Simulation summary

oxygen vacancy (V_O) close to the interface of indium-terminated InP(001) with Al₂O₃, 5.8 Å into the amorphous Al2O3 from interface 1, the upper cation-terminated (001) face of InP against Al2O3, at a site bonded to 3 Al by r2SCAN (remark: one site in one model; shallow levels aren't counted; a nearby site is lower; a lower state of another sort isn't counted; a lower structure may be missing) => stable charge state for E_F from E_V to E_C in InP 2 e